compound, symmetry, case, theory, result
Hf2Zr5C7, "R-3m, rhombohedral", "neutral vacant carbon site (Va_C) (site 3 of 4), 42-site supercell", GGA-PBEsol, D(E) averaged from about 0.4 eV below to about 0.4 eV above EF 0.174 states/eV per atom
TiMoGe4, "F222, orthorhombic", -, HSE, D(E) averaged from about 0.2 eV below to about 0.2 eV above EF 0.293 states/eV per atom
(1 1 0) Nb4VC5 surface, "C2/m, monoclinic", d_slab = 11.8 Å, MACE-MPA-0 (machine-learned potential), surface formation energy 2.52 J/m²
MgSc4Ag2Zn, "R-3m, rhombohedral", -, MS-PBEl, D(E) averaged from about 0.4 eV below to about 0.4 eV above EF 0.872 states/eV per atom